Computed values

formula; case; theory; remark; result
Co-for-Al substitution at the Σ5 (210)[001] symmetric tilt grain boundary in NiAl of CsCl type; solute at the Al site with the most free volume, 1 atom per 0.73 nm²; r²SCAN; not checked against measurements; solute segregation energy, referenced to a substitutional site in bulk NiAl (negative values favour segregation) -0.12 eV
interfacial Mo replacing Al in the CSL-matched NiAl(110)/AlN(0001̄) interface with N-terminated wurtzite AlN; substitutional at the Al site under greatest compression, 0.93 nm² per solute, 8:11 supercell matching, rotation 12.4°, in-plane strain in AlN of 3.7% and -2.7%; r²SCAN; "not checked against measurements; an idealized interface, with no sites tried inside the AlN"; solute segregation energy, referenced to a substitutional site in bulk NiAl (negative values favour segregation) -0.19 eV
Mg substituting for Ni at the coincidence interface of NiAl(110) with O-terminated α-quartz SiO2(0001); substituting for Ni 0.8 Å from the interface plane, one solute atom per 1.74 nm², matched at 15:8 surface cells, rotated by 30°, SiO2 strained by 2.9% and 0.8%; r²SCAN; "not checked against measurements; an idealized interface, with no sites tried inside the SiO2; the partner has distorted"; solute segregation energy, referenced to a substitutional site in bulk NiAl (negative values favour segregation) -2.52 eV
W_Ni substitutional defect at the NiAl(110)/Ru(0001) coincidence-lattice interface; one solute atom per 0.93 nm², with Ru strained -0.2% and -2.2% to fit a 8:15 surface-cell match at 30° rotation; RPBE; "not checked against measurements; an idealized interface, with no sites tried inside the Ru"; minimum segregation energy over all sites, relative to a substitutional site in bulk NiAl (negative if bound) -0.83 eV